Calculated properties

Task: estimate the LDA result for ZnPb3Se4 (Pm-3m) (remark: doubtful).
Answer: density of states within about 0.4 eV of the Fermi level 0.190 states/eV per atom

Q: What does PBEsol+U give for Cr (#229)?
A: The density of states within about 0.4 eV of the Fermi level is 0.682 states/eV per atom.

Task: estimate the PBEsol result for a substitutional vanadium impurity at the Nb site in NbAu (#67) (substitution level 1/16).
Answer: density of states within about 0.4 eV of the Fermi level 0.625 states/eV per atom

Task: estimate the r2SCAN result for AgNi₃In (#12).
Answer: density of states within about 0.4 eV of the Fermi level 0.840 states/eV per atom, spin polarisation near the Fermi level -32.88 % and largest spin moment on one atom 0.500 μB

Q: What does HSE06 give for a substitutional F impurity at the O site (F_O) (next to 2 Ir) in Y₂Ir₂O₇ (#227) (substitution level 1/28)?
A: The density of states within about 0.4 eV of the Fermi level is 0.274 states/eV per atom.

Task: estimate the WC result for LaMo₂Si₂C (#123).
Answer: density of states within about 0.4 eV of the Fermi level 0.534 states/eV per atom

Task: estimate the HSE06 result for a substitutional Rh impurity at the Cu site (Rh_Cu) in L12 AuCu₃ (#221) (8.33% Rh-doped).
Answer: density of states within about 0.4 eV of the Fermi level 0.240 states/eV per atom

Q: What does HSE06 give for the neutral Y vacancy (V_Y) (site 1 of 2) in CaY₂ZrP₄ (#10) (periodic cell with 32 atoms)?
A: The density of states within about 0.4 eV of the Fermi level is 0.259 states/eV per atom.